DFT results

- HfS2 (P-3m1) with P on 5.56% of the S sites (1.7×10²¹ cm⁻³), layered bulk, neutral dopants in a periodic supercell, undoped r2SCAN+rVV10 lattice parameters, without SOC: HSE06 on r2SCAN+rVV10 geometries (remark: not checked against measurements; one dopant per cell can't show mixed charge states) number of free carriers per dopant in the host's bands 0.00
- GaN (P63mc) with P on 1.39% of the N sites (6.1×10²⁰ cm⁻³), periodic array of neutral dopants, at the undoped r2SCAN lattice, no spin-orbit coupling: LAK on r2SCAN geometries (remark: not checked against measurements) number of free carriers per dopant in the host's bands 0.00
- InGaZnO4 (R3m) containing 1.4×10²¹ cm⁻³ of Y_In defects (11.1% of In sites), crystal with separate Ga and Zn layers, neutral dopants in a periodic supercell, undoped r2SCAN lattice parameters, without SOC: HSE06 on r2SCAN geometries (remark: not checked against measurements) number of free carriers per dopant in the host's bands 0.00, calculated band gap of the undoped host 2.995 eV, calculated gap between the doped cell's filled and empty bands (at the sampled k-points) 3.142 eV
- MgZnO2 (Pmc21) with Ge on 3.12% of the Zn sites (6.6×10²⁰ cm⁻³), ordered alloy, periodic array of neutral dopants, at the undoped r2SCAN lattice, site symmetry m, no spin-orbit coupling: r2SCAN (remark: not checked against measurements; another form is close in energy, and other methods may prefer it; one dopant per cell can't show mixed charge states) number of free carriers per dopant in the host's bands 0.00
- γ-polytype InSe (R3m) where Ge occupies 2% of the In sites, dopant density 3.4 × 10²⁰ cm⁻³, bulk layered, fixed cell of the undoped crystal (r2SCAN+rVV10), periodic neutral dopants, upper-half site (along z) with 3 Se and 1 In nearest neighbors, 3m site, SOC excluded: LAK on r2SCAN+rVV10 geometries (remark: not checked against measurements; another form is close in energy, and other methods may prefer it; one dopant per cell can't show mixed charge states) number of free carriers per dopant in the host's bands 0.00
- Si-doped AlSb (F-43m, 2.7×10²⁰ cm⁻³, 1.56% of Al sites substituted), without spin-orbit coupling, r2SCAN+rVV10 cell size and shape kept as before doping, periodically spaced neutral dopants: r2SCAN (remark: not checked against measurements; one dopant per cell can't show mixed charge states) number of free carriers per dopant in the host's bands 0.00
- Ge-doped AlP (F-43m, 3.8×10²⁰ cm⁻³, 1.56% of P sites substituted), ordered neutral dopants, r2SCAN lattice parameters of the pristine host, site symmetry 3m, spin-orbit coupling neglected: r2SCAN (remark: not checked against measurements; another form is close in energy, and other methods may prefer it; one dopant per cell can't show mixed charge states) number of free carriers per dopant in the host's bands 0.00
- 3C-SiC crystal (F-43m) with 1.5×10²¹ lead atoms per cubic centimeter incorporated on 3.12% of its silicon sites, without spin-orbit coupling, periodic arrangement of neutral dopant atoms, undoped bulk r2SCAN cell dimensions: r2SCAN (remark: not checked against measurements) number of free carriers per dopant in the host's bands 0.00